## amorphous Al2O3 with 7.2 F per nm², ligand transfer F* + GaCl3 → Cl* + GaFCl2, which hands Cl to a top Al atom (originally bonded to 2 O and 2 F), 1.11 nm² cell
transition-state theory on ωB97M-V//r²SCAN+rVV10 results
remark: r2SCAN+rVV10 missed its lab check on barriers; a higher saddle may lie on the way; a lower path may exist; one patch of a glass that a learned potential made; the products lie above the transition state; the surface is metastable, as it has a lower form
log10 of the pseudo-first-order rate constant in s⁻¹ per free site, from the gas at 1 Torr and 350 °C: 3.5
lg(k/s⁻¹) at 150 °C, reactant already adsorbed: 0.2
lg(k/s⁻¹) at 250 °C, reactant already adsorbed: 2.6
lg(k/s⁻¹) at 350 °C, reactant already adsorbed: 4.2

## otherwise H-covered 3C-SiC(001)-2×1, reaction SiCl3CH3(g) → SiCl2CH3* + Cl* (dissociative adsorption) at the two atoms of one dimer (bare Si and bare Si), 1.52 nm² cell
transition-state theory on RPBE//r²SCAN+rVV10 results
remark: r2SCAN+rVV10 missed its lab check on barriers
lg(r/s⁻¹) per free surface site, gas → TS, 1 Torr, 1100 °C: -1.8
lg(r/s⁻¹) per free surface site, gas → TS, 1 Torr, 1350 °C: -1.3
lg(r/s⁻¹) per free surface site, gas → TS, 1 Torr, 1600 °C: -0.9

## adsorbate-free InAs(110), reaction H2 → H* + H* (dissociative adsorption), lateral cell area of 1.57 nm²
transition-state theory on ωB97M-V//r²SCAN+rVV10 results
remark: r2SCAN+rVV10 missed its lab check on barriers
lg(r/s⁻¹) per free surface site, gas → TS, 1 Torr, 100 °C: -17.2
lg(r/s⁻¹) per free surface site, gas → TS, 1 Torr, 200 °C: -12.7
lg(r/s⁻¹) per free surface site, gas → TS, 1 Torr, 300 °C: -9.8
lg(r/s⁻¹) per free surface site, gas → TS, 1 Torr, 400 °C: -7.7

## Ge(110), with one H on each top Ge atom, etch step Cl2(g) → Cl (on a further Ge) + Cl (on the site's own Ge and its neighbour Ge), with the surface's Ge-Ge and Ge-Ge (the named bond) parted (the first reaction of Cl2 near the Ge-Ge chain bond of (*Ge)(*GeH)2GeCl), 1.36 nm² cell
transition-state theory on rev-vdW-DF2//r²SCAN+rVV10 results
remark: r2SCAN+rVV10 missed its lab check on barriers; another bond may react more easily
common logarithm of the rate in s⁻¹ per empty site for crossing the barrier from the gas at 1 Torr and 25 °C: -0.6
common logarithm of the rate in s⁻¹ per empty site for crossing the barrier from the gas at 1 Torr and 250 °C: 0.9
common logarithm of the rate in s⁻¹ per empty site for crossing the barrier from the gas at 1 Torr and 600 °C: 1.8
log10 of the rate constant in s⁻¹ for passage from the adsorbed state through the TS at 25 °C: 4.8
log10 of the rate constant in s⁻¹ for passage from the adsorbed state through the TS at 250 °C: 8.1
log10 of the rate constant in s⁻¹ for passage from the adsorbed state through the TS at 600 °C: 9.8

## clean GaAs(110), reaction AsH3(g) → AsH2* + H* (dissociative adsorption; AsH2 goes to the Ga atom and H to the Sb atom) at two bonded surface atoms (bare Ga and bare Sb), 1.35 nm² cell
transition-state theory on r²SCAN+rVV10 results
remark: this method missed its lab check on barriers
lg(r/s⁻¹) per free surface site, gas → TS, 1 Torr, 400 °C: -0.8
lg(r/s⁻¹) per free surface site, gas → TS, 1 Torr, 550 °C: -0.1
lg(r/s⁻¹) per free surface site, gas → TS, 1 Torr, 700 °C: 0.4
common logarithm of the rate constant in s⁻¹ for the adsorbed reactant to cross the barrier at 400 °C: 5.0
common logarithm of the rate constant in s⁻¹ for the adsorbed reactant to cross the barrier at 550 °C: 6.5
common logarithm of the rate constant in s⁻¹ for the adsorbed reactant to cross the barrier at 700 °C: 7.5

## HfOF₂ in amorphous form, ligand transfer F* + HCl → Cl* + HF, which hands Cl to a top Hf atom (originally bonded to 6 F), A = 1.39 nm² per surface cell
transition-state theory on rev-vdW-DF2//r²SCAN+rVV10 results
remark: r2SCAN+rVV10 missed its lab check on barriers; one site of one small amorphous model; the barrier may be largely the molecule's release from another site; the products lie above the transition state
log10 of the pseudo-first-order rate constant in s⁻¹ per free site, from the gas at 1 Torr and 150 °C: 0.5
log10 of the pseudo-first-order rate constant in s⁻¹ per free site, from the gas at 1 Torr and 250 °C: 0.8
log10 of the pseudo-first-order rate constant in s⁻¹ per free site, from the gas at 1 Torr and 350 °C: 1.1
lg(k/s⁻¹) at 150 °C, reactant already adsorbed: 5.5
lg(k/s⁻¹) at 250 °C, reactant already adsorbed: 6.9
lg(k/s⁻¹) at 350 °C, reactant already adsorbed: 7.8

## α-cristobalite SiO2(101) with 4.9 single silanols per nm², reaction Zn-O-H* + GaMe3 → Zn-O-GaMe2* + CH4 (next cycle's ligand exchange; following O-H* + ZnMe2 → O-ZnMe* + CH4 and then O-ZnMe* + H2O → O-Zn(OH)* + CH4; the grafted Zn is bonded to one O and one OH of the surface), 1.63 nm² cell
transition-state theory on HSE06-D3(BJ)//r²SCAN+rVV10 results
remark: r2SCAN+rVV10 missed its lab check on barriers; a higher saddle may lie on the way; a lower path may exist
log_10 r for barrier crossing from the gas phase (r in s⁻¹ per unoccupied site, p = 1 Torr, T = 200 °C): -0.3
log_10 r for barrier crossing from the gas phase (r in s⁻¹ per unoccupied site, p = 1 Torr, T = 300 °C): -0.2
log_10 r for barrier crossing from the gas phase (r in s⁻¹ per unoccupied site, p = 1 Torr, T = 400 °C): -0.1
lg(k/s⁻¹) for passage over the barrier from the adsorbed state at 100 °C: -2.1
lg(k/s⁻¹) for passage over the barrier from the adsorbed state at 200 °C: 0.9
lg(k/s⁻¹) for passage over the barrier from the adsorbed state at 300 °C: 2.9

## hydroxylated hexagonal La2O3(0001), with 10.0 OH per nm², reaction O-Zr(C5H5)(NMe2)2* + H2O → O-Zr(C5H5)(NMe2)(OH)* + HNMe2 (co-reactant's ligand exchange; following O-H* + ZrCp(NMe2)3 → O-Zr(C5H5)(NMe2)2* + HNMe2; the grafted Zr is bonded to one O and one OH of the surface), 1.20 nm² cell
transition-state theory on RPBE//r²SCAN+rVV10 results
remark: r2SCAN+rVV10 missed its lab check on barriers; the barrier may be largely the molecule's release from another site
lg(r/s⁻¹) per free surface site, gas → TS, 1 Torr, 400 °C: 1.5
common logarithm of the rate constant in s⁻¹ for the adsorbed reactant to cross the barrier at 100 °C: 9.3
common logarithm of the rate constant in s⁻¹ for the adsorbed reactant to cross the barrier at 200 °C: 10.1

## aminated monoclinic HfO2(001), with 3.8 bridging NH2 and 3.8 bridging OH per nm², reaction N-H* + ZnEt2 → N-ZnEt* + C2H6 (first ligand exchange), lateral cell size 1.06 nm²
transition-state theory on RPBE//r²SCAN+rVV10 results
remark: r2SCAN+rVV10 missed its lab check on barriers
log_10 r for barrier crossing from the gas phase (r in s⁻¹ per unoccupied site, p = 1 Torr, T = 100 °C): -23.3
log_10 r for barrier crossing from the gas phase (r in s⁻¹ per unoccupied site, p = 1 Torr, T = 200 °C): -18.2
log_10 r for barrier crossing from the gas phase (r in s⁻¹ per unoccupied site, p = 1 Torr, T = 300 °C): -14.8
log_10 r for barrier crossing from the gas phase (r in s⁻¹ per unoccupied site, p = 1 Torr, T = 400 °C): -12.4

## β-Si₃N₄(0001) with a mixed termination of 6.0 NH and 6.0 Cl per nm², etch step (*N)2SiCl2 + HF(g) → (*N)SiCl2F + *NH (HF breaking the Si-N back bond; once the site has reacted with 1 HCl; the site also has a dative bond to *NH2), 1.50 nm² slab model
transition-state theory on rev-vdW-DF2//r²SCAN+rVV10 results
remark: r2SCAN+rVV10 missed its lab check on barriers; a barrierless path may exist; includes the relief of any strain from the step before
common logarithm of the rate in s⁻¹ per empty site for crossing the barrier from the gas at 1 Torr and 25 °C: -5.5
common logarithm of the rate in s⁻¹ per empty site for crossing the barrier from the gas at 1 Torr and 250 °C: -2.2
common logarithm of the rate in s⁻¹ per empty site for crossing the barrier from the gas at 1 Torr and 600 °C: -0.4

## zinc-blende ZnS(110), with one H2S for each top Zn, a third of them split into SH and H, etch step *Zn + *SH + HCl(g) → *Zn-Cl + H2S(g) (HCl turning SH into H2S), 1.22 nm² cell
transition-state theory on HSE06-D3(BJ)//r²SCAN+rVV10 results
remark: not checked against measurements; the reference surface relaxed to a lower form
log10 of the pseudo-first-order rate constant in s⁻¹ per free site, from the gas at 1 Torr and 25 °C: 0.0
log10 of the pseudo-first-order rate constant in s⁻¹ per free site, from the gas at 1 Torr and 250 °C: 0.9
log10 of the pseudo-first-order rate constant in s⁻¹ per free site, from the gas at 1 Torr and 600 °C: 1.5
lg(k/s⁻¹) at 25 °C, reactant already adsorbed: 3.8
lg(k/s⁻¹) at 250 °C, reactant already adsorbed: 7.2
lg(k/s⁻¹) at 600 °C, reactant already adsorbed: 9.0

## Cl-terminated Si(100)-(2×1) (one Cl per dimer atom), etch step FNO(g) → F (held as an anion, near the surface but with no covalent bond to it) + NO (near the surface, with no covalent bond to it), with none of the surface's bonds parted, where the NO is held as a cation (the first reaction of FNO near the Si-Si back bond of (*Si)2(*SiCl)SiCl), 1.18 nm² slab model
transition-state theory on HSE06-D3(BJ)//r²SCAN+rVV10 with a ωB97M-V cluster correction results
remark: r2SCAN+rVV10 missed its lab check on barriers; a lower path may exist; another bond may react more easily; the saddle may be that of another motion
common logarithm of the rate in s⁻¹ per empty site for crossing the barrier from the gas at 1 Torr and 25 °C: 0.7
common logarithm of the rate in s⁻¹ per empty site for crossing the barrier from the gas at 1 Torr and 250 °C: 1.2
common logarithm of the rate in s⁻¹ per empty site for crossing the barrier from the gas at 1 Torr and 600 °C: 1.6

## bare GaSb(110) slab, etch step *SbH + HF(g) → F (on 1 Ga) + *SbH-H (HF splitting its H-F bond; once the site has reacted with 1 HF), 1.58 nm² slab model
transition-state theory on rev-vdW-DF2//r²SCAN+rVV10 results
remark: not checked against measurements
common logarithm of the rate in s⁻¹ per empty site for crossing the barrier from the gas at 1 Torr and 25 °C: -0.3
common logarithm of the rate in s⁻¹ per empty site for crossing the barrier from the gas at 1 Torr and 250 °C: 1.0
common logarithm of the rate in s⁻¹ per empty site for crossing the barrier from the gas at 1 Torr and 600 °C: 1.8
log10 of the rate constant in s⁻¹ for passage from the adsorbed state through the TS at 25 °C: -0.1
log10 of the rate constant in s⁻¹ for passage from the adsorbed state through the TS at 250 °C: 5.6
log10 of the rate constant in s⁻¹ for passage from the adsorbed state through the TS at 600 °C: 8.7

## (110) diamond surface with H coverage, reaction SiH3(g) + H* → SiH4(g) (abstraction by a radical) at a surface C atom, lateral cell area of 1.07 nm²
transition-state theory on RPBE//r²SCAN+rVV10 results
remark: r2SCAN+rVV10 missed its lab check on barriers
lg(r/s⁻¹) per free surface site, gas → TS, 1 Torr, 700 °C: 1.2
lg(r/s⁻¹) per free surface site, gas → TS, 1 Torr, 900 °C: 1.8
lg(r/s⁻¹) per free surface site, gas → TS, 1 Torr, 1100 °C: 2.3

## adsorbate-free anatase TiO₂(001), etch step CH2F2(g) → CH2 (on 2 O) + 2 F (each on 1 Ti), with the surface's Ti-O and Ti-O parted (CH2F2 breaking its C-F bond), A = 1.28 nm² per surface cell
transition-state theory on RPBE//r²SCAN+rVV10 results
remark: not checked against measurements; the surface is metastable, as it has a lower form
log10 of the pseudo-first-order rate constant in s⁻¹ per free site, from the gas at 1 Torr and 25 °C: -13.1
log10 of the pseudo-first-order rate constant in s⁻¹ per free site, from the gas at 1 Torr and 250 °C: -7.1
log10 of the pseudo-first-order rate constant in s⁻¹ per free site, from the gas at 1 Torr and 600 °C: -3.7

## bare GaN(10-10), reaction H2 → H* + H* (dissociative adsorption), 0.99 nm² cell
transition-state theory on HSE06-D3(BJ)//r²SCAN+rVV10 results
remark: r2SCAN+rVV10 missed its lab check on barriers
lg(r/s⁻¹) per free surface site, gas → TS, 1 Torr, 100 °C: 4.0
lg(r/s⁻¹) per free surface site, gas → TS, 1 Torr, 200 °C: 3.8
lg(r/s⁻¹) per free surface site, gas → TS, 1 Torr, 300 °C: 3.8
lg(r/s⁻¹) per free surface site, gas → TS, 1 Torr, 400 °C: 3.7

## hydrogen-passivated Si₀.₅Ge₀.₅(100)-2×1 surface with a single H bonded to every dimer atom, etch step (*Ge)2(*SiH)Ge• + CH3F(g) → (*Ge)2(*SiH)GeF + CH3(g) (the dangling bond taking F from CH3F), 1.22 nm² slab model
transition-state theory on r²SCAN+rVV10 results
remark: this method missed its lab check on barriers; one random arrangement of the alloy; semilocal DFT tends to lower or remove radicals' barriers
common logarithm of the rate in s⁻¹ per empty site for crossing the barrier from the gas at 1 Torr and 25 °C: -9.3
common logarithm of the rate in s⁻¹ per empty site for crossing the barrier from the gas at 1 Torr and 250 °C: -3.5
common logarithm of the rate in s⁻¹ per empty site for crossing the barrier from the gas at 1 Torr and 600 °C: -0.1
log10 of the rate constant in s⁻¹ for passage from the adsorbed state through the TS at 25 °C: -3.5
log10 of the rate constant in s⁻¹ for passage from the adsorbed state through the TS at 250 °C: 3.6

## clean InP(111)A-(2×2) surface, reaction Zn(CH3)2(g) → ZnCH3* + CH3* (dissociative adsorption; ZnCH3 goes to the P atom and CH3 to the In atom) at two bonded surface atoms (bare In and bare P), lateral cell area of 1.80 nm²
transition-state theory on r²SCAN+rVV10 results
remark: this method missed its lab check on barriers
lg(r/s⁻¹) per free surface site, gas → TS, 1 Torr, 550 °C: 4.2
lg(r/s⁻¹) per free surface site, gas → TS, 1 Torr, 700 °C: 3.8
common logarithm of the rate constant in s⁻¹ for the adsorbed reactant to cross the barrier at 400 °C: 11.8
common logarithm of the rate constant in s⁻¹ for the adsorbed reactant to cross the barrier at 550 °C: 11.9
common logarithm of the rate constant in s⁻¹ for the adsorbed reactant to cross the barrier at 700 °C: 11.9

## bare Cu(111), reaction H2O → OH* + H* (dissociative adsorption), 0.88 nm² cell
transition-state theory on r²SCAN+rVV10 results
remark: this method missed its lab check on barriers
lg(r/s⁻¹) per free surface site, gas → TS, 1 Torr, 100 °C: -5.2
lg(r/s⁻¹) per free surface site, gas → TS, 1 Torr, 200 °C: -3.5
lg(r/s⁻¹) per free surface site, gas → TS, 1 Torr, 300 °C: -2.3
lg(r/s⁻¹) per free surface site, gas → TS, 1 Torr, 400 °C: -1.4
common logarithm of the rate constant in s⁻¹ for the adsorbed reactant to cross the barrier at 100 °C: -0.9
common logarithm of the rate constant in s⁻¹ for the adsorbed reactant to cross the barrier at 200 °C: 1.9

## GaAs(111)B-2×2 free of foreign adsorbates, reaction HCl(g) → Cl* + H* (dissociative adsorption) at two atoms of one trimer (bare As and bare As), lateral cell area of 1.66 nm²
transition-state theory on HSE06-D3(BJ)//r²SCAN+rVV10 results
remark: r2SCAN+rVV10 missed its lab check on barriers; a lower path may exist
lg(r/s⁻¹) per free surface site, gas → TS, 1 Torr, 400 °C: -4.9
lg(r/s⁻¹) per free surface site, gas → TS, 1 Torr, 550 °C: -3.4
lg(r/s⁻¹) per free surface site, gas → TS, 1 Torr, 700 °C: -2.3
common logarithm of the rate constant in s⁻¹ for the adsorbed reactant to cross the barrier at 400 °C: 1.5
common logarithm of the rate constant in s⁻¹ for the adsorbed reactant to cross the barrier at 550 °C: 3.5
common logarithm of the rate constant in s⁻¹ for the adsorbed reactant to cross the barrier at 700 °C: 4.9

## (011̄2) surface of α-AlF₃ at its pentacoordinate site, ligand transfer F* + SiCl4 → Cl* + SiFCl3, which hands Cl to a top Al atom (originally bonded to 5 F; already with 1 Cl in place of as many F), A = 1.92 nm² per surface cell
transition-state theory on rev-vdW-DF2//r²SCAN+rVV10 results
remark: r2SCAN+rVV10 missed its lab check on barriers; other bonds change too; the barrier may be largely the molecule's release from another site
log10 of the pseudo-first-order rate constant in s⁻¹ per free site, from the gas at 1 Torr and 150 °C: -1.7
log10 of the pseudo-first-order rate constant in s⁻¹ per free site, from the gas at 1 Torr and 250 °C: -1.3
log10 of the pseudo-first-order rate constant in s⁻¹ per free site, from the gas at 1 Torr and 350 °C: -1.0
lg(k/s⁻¹) at 150 °C, reactant already adsorbed: 4.4
lg(k/s⁻¹) at 250 °C, reactant already adsorbed: 5.8
lg(k/s⁻¹) at 350 °C, reactant already adsorbed: 6.7

## CuCl(110), ligand transfer Cl* + HBr → Br* + HCl, which hands Br to a top Cu atom (originally bonded to 3 Cl), A = 1.60 nm² per surface cell
transition-state theory on ωB97M-V//r²SCAN+rVV10 results
remark: r2SCAN+rVV10 missed its lab check on barriers; a lower path may exist; the whole slab distorted, so it may not be the real surface
log10 of the pseudo-first-order rate constant in s⁻¹ per free site, from the gas at 1 Torr and 150 °C: -0.6
log10 of the pseudo-first-order rate constant in s⁻¹ per free site, from the gas at 1 Torr and 250 °C: -0.1
log10 of the pseudo-first-order rate constant in s⁻¹ per free site, from the gas at 1 Torr and 350 °C: 0.3
lg(k/s⁻¹) at 150 °C, reactant already adsorbed: 6.4
lg(k/s⁻¹) at 250 °C, reactant already adsorbed: 7.4
lg(k/s⁻¹) at 350 °C, reactant already adsorbed: 8.1

## otherwise H-covered Ge(001)-2×1, reaction Si2H6(g) → SiH3* + SiH3* (dissociative adsorption; SiH3 goes to the Ge atom and SiH3 to the Sn atom) at neighbouring atoms of two dimers in one row (bare Ge and bare Sn), 2.56 nm² cell
transition-state theory on HSE06-D3(BJ)//r²SCAN+rVV10 results
remark: r2SCAN+rVV10 missed its lab check on barriers; a lower path may exist
lg(r/s⁻¹) per free surface site, gas → TS, 1 Torr, 300 °C: 0.7
lg(r/s⁻¹) per free surface site, gas → TS, 1 Torr, 400 °C: 0.8
lg(r/s⁻¹) per free surface site, gas → TS, 1 Torr, 500 °C: 0.9
common logarithm of the rate constant in s⁻¹ for the adsorbed reactant to cross the barrier at 300 °C: 6.0
common logarithm of the rate constant in s⁻¹ for the adsorbed reactant to cross the barrier at 400 °C: 6.9
common logarithm of the rate constant in s⁻¹ for the adsorbed reactant to cross the barrier at 500 °C: 7.5

## adsorbate-free InN(101̄0), reaction N2H4(g) → NH2* + NH2* (dissociative adsorption; NH2 goes to the N atom and NH2 to the In atom) at two bonded surface atoms (bare In and bare N), lateral cell area of 1.61 nm²
transition-state theory on HSE06-D3(BJ)//r²SCAN+rVV10 results
remark: r2SCAN+rVV10 missed its lab check on barriers; a higher saddle may lie on the way
lg(r/s⁻¹) per free surface site, gas → TS, 1 Torr, 550 °C: -7.2
lg(r/s⁻¹) per free surface site, gas → TS, 1 Torr, 700 °C: -5.3
common logarithm of the rate constant in s⁻¹ for the adsorbed reactant to cross the barrier at 400 °C: -10.8
common logarithm of the rate constant in s⁻¹ for the adsorbed reactant to cross the barrier at 550 °C: -5.8
common logarithm of the rate constant in s⁻¹ for the adsorbed reactant to cross the barrier at 700 °C: -2.3